crystal & space group & system & method & remark & result \\
\hline
Ca2MgO3 & P-3m1 & - & r2SCAN+D4 & - & lowest optical phonon frequency at Γ (imaginary shown as negative) 168.2 cm^-1; average high-frequency dielectric constant 3.454; static refractive index n(0) averaged over directions 1.858; birefringence Δn (ne − no) -0.001 \\
ordered Ti0.5Zr0.5O2 & Pmc2_1 & - & DFT (PBEsol) & - & lowest optical phonon frequency at Γ (imaginary shown as negative) 29.99 cm^-1 \\
ScLaCuGa & F-43m & - & PET-MAD-S 1.6 (machine-learned potential) & - & lowest optical phonon frequency at Γ (imaginary shown as negative) 37.41 cm^-1 \\
Ba3B2Ti3O12 & P-62m & - & DFT (PBEsol) & doubtful: two programs disagree under PBEsol & lowest optical phonon frequency at Γ (imaginary shown as negative) -126.0 cm^-1 \\
Li2BaO2 & P-3m1 & - & DFT (PBEsol) & - & lowest optical phonon frequency at Γ (imaginary shown as negative) 140.6 cm^-1; average high-frequency dielectric constant 3.798; static refractive index n(0) averaged over directions 1.949; birefringence Δn (ne − no) -0.062 \\
MgHfPd2 & Fm-3m & +1% (111) biaxial strain & r2SCAN meta-GGA & - & lowest optical phonon frequency at Γ (imaginary shown as negative) 94.31 cm^-1 \\
Ca2FeO3 & P-3m1 & - & SevenNet-0 (machine-learned potential) & - & lowest optical phonon frequency at Γ (imaginary shown as negative) 118.6 cm^-1 \\
CaBiS2Br & C2/m & - & r2SCAN meta-GGA & - & lowest optical phonon frequency at Γ (imaginary shown as negative) 29.69 cm^-1; average high-frequency dielectric constant 5.629; static refractive index n(0) averaged over directions 2.373 \\
In4Al2NSbAs4 & Pm & +1.5% strain along the [100] axis, no transverse cell relaxation & PET-MAD-S 1.6 (machine-learned potential) & - & lowest optical phonon frequency at Γ (imaginary shown as negative) 34.75 cm^-1 \\
HfCu2 & P6/mmm & +2.25% biaxial strain in the (0001) plane & DFT-LDA & - & lowest optical phonon frequency at Γ (imaginary shown as negative) 116.9 cm^-1 \\
c-Zr3N4 & I-43d & -0.5% biaxial strain in the (110) plane & HSE06 hybrid DFT & - & lowest optical phonon frequency at Γ (imaginary shown as negative) 133.9 cm^-1 \\
D022 NbAl3 & I4/mmm & -2.4% biaxial strain in the (110) plane, other dimensions held & HSE06 hybrid DFT & - & lowest optical phonon frequency at Γ (imaginary shown as negative) 191.8 cm^-1 \\
HfScB4 & P6/mmm & - & DFT (PBEsol) & - & lowest optical phonon frequency at Γ (imaginary shown as negative) 224.7 cm^-1; phonon-limited basal-plane resistivity at 300 K 6.579 micro-ohm cm; EPC constant λ 0.245; electronic MFP λe (T = 300 K) 18.68 nm \\
ordered In0.75Ga0.25S & R3m & - & MACE-MPA-0+D3(BJ) (machine-learned potential) & - & lowest optical phonon frequency at Γ (imaginary shown as negative) 18.92 cm^-1 \\
Sr3PbO4 & Amm2 & - & r2SCAN meta-GGA & - & lowest optical phonon frequency at Γ (imaginary shown as negative) -137.5 cm^-1 \\
BaSrPBr & R3m & - & vdW-DF2 & - & lowest optical phonon frequency at Γ (imaginary shown as negative) 57.29 cm^-1 \\
ordered PbGe0.5Sn0.5 & P3m1 & ε_biax = -2.4% in the (0001) plane, all other strains zero & r2SCAN meta-GGA & - & lowest optical phonon frequency at Γ (imaginary shown as negative) 18.00 cm^-1 \\
La2TiTe & R-3m & constrained to the La2IrTe lattice & DFT (PBEsol) & - & lowest optical phonon frequency at Γ (imaginary shown as negative) 79.13 cm^-1 \\
Ta5Mo3 & Pmm2 & - & DFT (PBEsol) & - & lowest optical phonon frequency at Γ (imaginary shown as negative) 107.4 cm^-1; EPC constant λ 0.413; electronic MFP λe (T = 300 K) 8.600 nm \\
PdNi2Ga & P4/mmm & +0.8% (110) biaxial strain & r2SCAN meta-GGA & - & lowest optical phonon frequency at Γ (imaginary shown as negative) 120.0 cm^-1 \\
ZnSiO3 ilmenite & - & - & r2SCAN meta-GGA & - & lowest optical phonon frequency at Γ (imaginary shown as negative) 147.6 cm^-1; κl,avg (300 K) 12.79 W m-1 K-1; lattice thermal conductivity perpendicular to the c axis at 300 K 14.75 W m-1 K-1; directionally averaged lattice thermal conductivity at 300 K without isotope scattering 13.10 W m-1 K-1 \\
HfCrSi2C4 & P3m1 & - & HSE06 hybrid DFT & - & lowest optical phonon frequency at Γ (imaginary shown as negative) 50.55 cm^-1 \\
B5N2P2As & R3m & - & DFT (PBEsol) & - & lowest optical phonon frequency at Γ (imaginary shown as negative) 129.8 cm^-1 \\
chalcopyrite ZnSiN2 & - & -1.2% (001) biaxial strain & DFT (PBEsol) & - & lowest optical phonon frequency at Γ (imaginary shown as negative) 178.9 cm^-1; average high-frequency dielectric constant 5.206; κl,avg (300 K) 60.74 W m-1 K-1; lattice thermal conductivity perpendicular to the c axis at 300 K 59.46 W m-1 K-1; κph ∥ c at 300 K 63.30 W m-1 K-1; directionally averaged lattice thermal conductivity at 300 K without isotope scattering 64.39 W m-1 K-1 \\